formula  symmetry  system  method  remark  result
cubic TiSrO$_3$  Pm$\bar{3}$m  As substitutional on Sr (As$_{\mathrm{Sr}}$)  r²SCAN  -  As–O nearest-neighbour bond length for charge +1 1.84 Å; As off-site displacement, q = +1 0.85 Å
C-type Dy$_2$O$_3$  -  As substitutional on O (As$_{\mathrm{O}}$)  HSE06  -  As–O nearest-neighbour bond length for charge +5 1.75 Å; As off-site displacement, q = +5 2.25 Å; As–O nearest-neighbour bond length for charge +3 1.82 Å; As off-site displacement, q = +3 2.19 Å; As–O nearest-neighbour bond length for charge +1 1.89 Å; As off-site displacement, q = +1 1.38 Å
HfSiO$_4$  I4$_1$/amd  As substitutional on Si (As$_{\mathrm{Si}}$)  r²SCAN  this charge state isn't settled  As–O nearest-neighbour bond length for charge -3 1.88 Å; As off-site displacement, q = -3 0.89 Å
ferroelectric LiTaO3  R3c  As on Ta's site  r²SCAN  this charge state isn't settled  As–O nearest-neighbour bond length for charge +2 1.81 Å; As off-site displacement, q = +2 0.26 Å
α-quartz GeO$_2$  P3$_1$21  As substitutional on O (As$_{\mathrm{O}}$)  DD-RSH-CAM  -  As–O nearest-neighbour bond length for charge +5 1.85 Å; As off-site displacement, q = +5 1.82 Å; As–O nearest-neighbour bond length for charge +4 1.85 Å; As off-site displacement, q = +4 1.85 Å; As–O nearest-neighbour bond length for charge +3 1.68 Å; As off-site displacement, q = +3 1.64 Å
ordered Hf$_{0.5}$Zr$_{0.5}$O$_2$  P$\bar{1}$  As substitutional on Zr (As$_{\mathrm{Zr}}$), ordered alloy  HSE06  -  As–O nearest-neighbour bond length for charge +1 1.80 Å; As off-site displacement, q = +1 0.26 Å; As–O nearest-neighbour bond length for charge -1 1.82 Å; As off-site displacement, q = -1 0.39 Å
α-Ga2O3  R-3c  As on O's site  HSE06  -  As–O nearest-neighbour bond length for charge +7 1.71 Å; As off-site displacement, q = +7 2.31 Å; As–O nearest-neighbour bond length for charge +5 1.71 Å; As off-site displacement, q = +5 1.19 Å; As–O nearest-neighbour bond length for charge +4 1.76 Å; As off-site displacement, q = +4 1.26 Å
YAG (Al$_5$Y$_3$O$_{12}$)  Ia$\bar{3}$d  As interstitial (As$_{\mathrm{i}}$)  HSE06  this charge state isn't settled  As–O nearest-neighbour bond length for charge +5 1.74 Å; As–O nearest-neighbour bond length for charge +3 1.71 Å; As–O nearest-neighbour bond length for charge +1 1.83 Å; As–O nearest-neighbour bond length for charge -1 1.86 Å
zeta-Nb$_2$O$_5$  -  As interstitial (As$_{\mathrm{i}}$)  r²SCAN  -  As–O nearest-neighbour bond length for charge +5 1.79 Å; As–O nearest-neighbour bond length for charge +3 1.93 Å; As–O nearest-neighbour bond length for charge -1 1.99 Å
monoclinic ZrO2  P21/c  interstitial As  r²SCAN  -  As–O nearest-neighbour bond length for charge +5 1.76 Å; As–O nearest-neighbour bond length for charge +3 1.75 Å; As–O nearest-neighbour bond length for charge -1 1.92 Å; As–Zr nearest-neighbour bond length for charge -3 2.49 Å
α-Al$_2$O$_3$  R$\bar{3}$c  As substitutional on Al (As$_{\mathrm{Al}}$)  DD-RSH-CAM  -  As–O nearest-neighbour bond length for charge -2 1.99 Å; As off-site displacement, q = -2 0.84 Å; As–O nearest-neighbour bond length for charge -4 1.86 Å; As off-site displacement, q = -4 1.17 Å
ceria (CeO$_2$)  -  As substitutional on O (As$_{\mathrm{O}}$)  r²SCAN  -  As–O nearest-neighbour bond length for charge +7 1.87 Å; As off-site displacement, q = +7 0.01 Å; As–O nearest-neighbour bond length for charge +5 1.77 Å; As off-site displacement, q = +5 0.40 Å; As–O nearest-neighbour bond length for charge +3 1.80 Å; As off-site displacement, q = +3 0.44 Å
rhombohedral YOF  -  As substitutional on Y (As$_{\mathrm{Y}}$)  r²SCAN  -  As–O nearest-neighbour bond length for charge +2 1.70 Å; As off-site displacement, q = +2 0.67 Å; As–O nearest-neighbour bond length for charge 0 1.84 Å; As off-site displacement, q = 0 0.37 Å; As–O nearest-neighbour bond length for charge -2 1.92 Å; As off-site displacement, q = -2 0.93 Å
Pb2ZrTiO6  R3m  As on Ti's site  HSE06  -  As–O nearest-neighbour bond length for charge +1 1.82 Å; As off-site displacement, q = +1 0.12 Å; As–O nearest-neighbour bond length for charge -1 1.81 Å; As off-site displacement, q = -1 0.38 Å
cubic Sc$_2$O$_3$  -  As substitutional on O (As$_{\mathrm{O}}$)  DD-RSH-CAM  -  As–O nearest-neighbour bond length for charge +5 1.73 Å; As off-site displacement, q = +5 1.64 Å; As–O nearest-neighbour bond length for charge +4 1.74 Å; As off-site displacement, q = +4 1.78 Å; As–O nearest-neighbour bond length for charge +3 1.81 Å; As off-site displacement, q = +3 1.76 Å
rhombohedral BaTiO3  R3m  As on Ti's site  DD-RSH-CAM  -  As–O nearest-neighbour bond length for charge +1 1.68 Å; As off-site displacement, q = +1 0.32 Å; As–O nearest-neighbour bond length for charge -1 1.81 Å; As off-site displacement, q = -1 0.39 Å
anatase (TiO$_2$)  -  As substitutional on O (As$_{\mathrm{O}}$)  HSE06  this charge state isn't settled  As–O nearest-neighbour bond length for charge +7 1.72 Å; As off-site displacement, q = +7 1.88 Å; As–O nearest-neighbour bond length for charge +5 1.78 Å; As off-site displacement, q = +5 2.14 Å; As–Ti nearest-neighbour bond length for charge -1 2.33 Å; As off-site displacement, q = -1 0.84 Å
rock-salt MgO  -  As substitutional on Mg (As$_{\mathrm{Mg}}$)  DD-RSH-CAM  -  As–O nearest-neighbour bond length for charge +3 1.83 Å; As off-site displacement, q = +3 0.00 Å; As–O nearest-neighbour bond length for charge +1 2.11 Å; As off-site displacement, q = +1 0.01 Å; As–O nearest-neighbour bond length for charge 0 2.14 Å; As off-site displacement, q = 0 0.01 Å
cuprite (Cu$_2$O)  -  As substitutional on Cu (As$_{\mathrm{Cu}}$)  r²SCAN  -  As–O nearest-neighbour bond length for charge +1 2.06 Å; As off-site displacement, q = +1 0.02 Å; As–O nearest-neighbour bond length for charge 0 2.11 Å; As off-site displacement, q = 0 0.00 Å; As–O nearest-neighbour bond length for charge -1 1.77 Å; As off-site displacement, q = -1 0.79 Å
tetragonal PbTiO3  P4mm  interstitial As  r²SCAN  -  As–O nearest-neighbour bond length for charge +5 1.79 Å; As–O nearest-neighbour bond length for charge +3 1.86 Å; As–O nearest-neighbour bond length for charge -1 1.85 Å
zircon-type ZrSiO$_4$  -  As substitutional on Si (As$_{\mathrm{Si}}$)  DD-RSH-CAM  -  As–O nearest-neighbour bond length for charge +1 1.66 Å; As off-site displacement, q = +1 0.00 Å; As–O nearest-neighbour bond length for charge -1 1.79 Å; As off-site displacement, q = -1 0.38 Å
B-Ta$_2$O$_5$  -  As substitutional on O (As$_{\mathrm{O}}$), 8f position, CN = 2 (Ta), average neighbour distance 1.92 Å  DD-RSH-CAM  -  As–O nearest-neighbour bond length for charge +5 1.68 Å; As off-site displacement, q = +5 1.42 Å; As–O nearest-neighbour bond length for charge +3 1.76 Å; As off-site displacement, q = +3 1.25 Å; As–Ta nearest-neighbour bond length for charge -1 2.33 Å; As off-site displacement, q = -1 0.94 Å
GaInZnO$_4$  R3m  As substitutional on O (As$_{\mathrm{O}}$), substitutional site 3a, first coordination shell 1 × Ga and 3 × Zn, average site-to-neighbour distance 1.98 Å  r²SCAN  this charge state isn't settled  As–O nearest-neighbour bond length for charge +5 1.82 Å; As off-site displacement, q = +5 1.70 Å; As–Zn nearest-neighbour bond length for charge 0 2.30 Å; As off-site displacement, q = 0 0.25 Å; As–Zn nearest-neighbour bond length for charge -1 2.26 Å; As off-site displacement, q = -1 0.26 Å
ferroelectric orthorhombic HfO$_2$  -  As interstitial (As$_{\mathrm{i}}$)  DD-RSH-CAM  -  As–O nearest-neighbour bond length for charge +5 1.78 Å; As–O nearest-neighbour bond length for charge +3 1.71 Å; As–O nearest-neighbour bond length for charge +1 1.80 Å; As–O nearest-neighbour bond length for charge -1 1.84 Å
bixbyite In2O3  Ia-3  As on O's site  r²SCAN  -  As–O nearest-neighbour bond length for charge +1 1.90 Å; As off-site displacement, q = +1 0.92 Å